Computed values

At the PET-OMAD-S (machine-learned potential) level, ordered In0.5Al0.5Se (Cc, no. 9) shows an enthalpy of formation of -0.59 eV/atom. According to PBEsol, cubic HfO7V2 (Pa-3, no. 205) has an enthalpy of formation of -2.75 eV/atom. At the WC level, an atomically thin sheet of GeS3Sn2 (remark: doubtful: it includes the strain energy of another functional's geometry) shows an enthalpy of formation of -0.34 eV/atom. At the r2SCAN level, AgPb2S4Y (P2/m, no. 10) shows an enthalpy of formation of -1.07 eV/atom. At the LDA+SOC level, ordered Cs1.5K0.5In3 (I-4m2, no. 119) shows an enthalpy of formation of -0.22 eV/atom. At the HSE06 level, Al3GaPd2Sc3 (P-6, no. 174) shows an enthalpy of formation of -0.91 eV/atom. According to PBEsol, MnNi4Si6 (I-42m) has an enthalpy of formation of -0.29 eV/atom. According to HSE06, AsBaPt2 (I-42d, no. 122) (remark: doubtful: it includes the strain energy of another functional's geometry) has an enthalpy of formation of -0.97 eV/atom. According to SCAN+rVV10, Sb2SeTe2 (C2/m, no. 12) (remark: doubtful: it includes the strain energy of another functional's geometry) has an enthalpy of formation of -0.14 eV/atom. At the HSE06 level, NiPtSi2 (Pmn2_1, no. 31) shows an enthalpy of formation of -0.65 eV/atom. At the PBEsol level, Ba4Br2GeTe (P2/m, no. 10) shows an enthalpy of formation of -1.54 eV/atom. At the r2SCAN level, NiPt2Ti3 (P2_1/m, no. 11) (remark: doubtful: it relaxed to a cell whose proportions differ from the given one's by over 8%) shows an enthalpy of formation of -0.81 eV/atom.